DFT results

Compound	Symmetry	Functional	E_f [eV/atom]
Ba1 Pb2	P3̄m1	RPA@r2SCAN	-0.54